Calculated properties

Q: What does r2SCAN+rVV10 with independent particles and HSE06's gap, where absorption reaches 1 per μm give for KGe3TaO9 in P-6c2 (gap: HSE06, wavelength: 589, thickness: 500) (remark: by direct transitions alone, 0.33 eV above the indirect gap)?
A: The threshold energy hν for an absorption coefficient of 1 per micron is 5.94 eV.

Task: estimate the r2SCAN+rVV10 with independent particles and r2SCAN+rVV10's gap, where absorption reaches 1 per μm result for K4CdP2 in R-3m (remark: by direct transitions alone, 0.70 eV above the indirect gap).
Answer: threshold energy hν for an absorption coefficient of 1 per micron 1.84 eV